Zn3InGaS6 in R3m / HSE06 / hole mass (harmonic mean over directions): 0.478 m_e
Y2C electride in R-3m / rSCAN (remark: doubtful: it includes the strain energy of another functional's geometry) / energy of formation: -0.5 eV per atom